DFT results

| Crystal | Symmetry | Case | Theory | Remark | Surface energy [J/m2] | measured |
|---|---|---|---|---|---|---|
| ordered Hf0.5Ti0.5O2(010) slab | P2_12_12 | 7.6 Å thin film | PBEsol | - | 1.40 | - |
| ordered W0.75Mo0.25Si2(010) slab | Immm | 3.9 Å thin film | PBE | - | 2.35 | - |
| TaAs | I41md | (110) surface, 4.9 Å film | PBE | - | 1.48 | - |
| bcc W(111) slab | - | 4.6 Å thin film | PBE | - | 3.52 | W (Im-3m): mean surface energy = 2.8 J/m² (solid-vapor surface) |
| Pb2SSe | R-3m | (11-20) surface, 4.3 Å film | MACE-MPA-0 (machine-learned potential) | - | 0.16 | - |
| WMoN2 | Imm2 | (100) surface, 7.2 Å film | r2SCAN | doubtful: it includes the strain energy of another functional's geometry | 2.05 | - |
| GeSb | Fm-3m | (001) surface, 5.7 Å film | MS2 | doubtful: it includes the strain energy of another functional's geometry | 0.30 | - |
| PbSbO2Br(100) slab | I4mm | 3.9 Å thin film | MACE-MPA-0 (machine-learned potential) | - | 0.26 | - |
| GePb2(100) slab | I-4m2 | 4.7 Å thin film | PBE | - | 0.18 | - |
| Ga3P2As | Cmc21 | (110) surface, 11.4 Å film | r2SCAN+D3(BJ) | doubtful: it includes the strain energy of another functional's geometry | 0.91 | - |
| AlTaO4(100) slab | C2/m | 17.4 Å thin film | MACE-MPA-0+D3(BJ) (machine-learned potential) | - | 1.62 | - |
| orthorhombic MgSiN2(100) slab | Pna2_1 | 10.6 Å thin film | PBE+D3 | doubtful: it includes the strain energy of another functional's geometry | 2.37 | - |
| Ga2AlSbAs2(11-20) slab | P3m1 | 6.2 Å thin film | PBEsol | - | 0.64 | - |
| Cd2ZnSTe2 | P3m1 | (11-20) surface, 6.5 Å film | PBEsol | - | 0.32 | - |
| CoPtAl2(010) slab | Pmc2_1 | 10.3 Å thin film | PBEsol | - | 2.16 | - |
| NaSn2(100) slab | Fmmm | 4.7 Å thin film | PBE | doubtful: it includes the strain energy of another functional's geometry | 0.22 | - |
| MgCuAl2 | Cmcm | (001) surface, 7.0 Å film | PBEsol | - | 1.56 | - |
| GaAl2P3 | Imm2 | (010) surface, 11.6 Å film | PW91 | - | 0.94 | - |
| rock-salt MgS | Fm-3m | (001) surface, 10.4 Å film | PET-OMat-S (machine-learned potential) | - | 0.38 | - |
| ordered AgAl0.5Ga0.5AsI(100) slab | C2 | 12.3 Å thin film | r2SCAN | doubtful: it includes the strain energy of another functional's geometry | 0.51 | - |
| epsilon-Ag3Sn | Pmmn | (100) surface, 9.8 Å film | RPBE | doubtful: it includes the strain energy of another functional's geometry | 0.40 | - |
| ordered Ga0.75Al0.25N(11-20) slab | P3m1 | 6.4 Å thin film | PBEsol | doubtful: it includes the strain energy of another functional's geometry | 1.93 | - |
| In3PAsSb(010) slab | Cm | 4.4 Å thin film | WC | doubtful: it includes the strain energy of another functional's geometry | 0.46 | - |
| CaGa2P2 | P63/mmc | (11-20) surface, 3.9 Å film | PET-MAD-S 1.6+D3(BJ) (machine-learned potential) | - | 0.91 | - |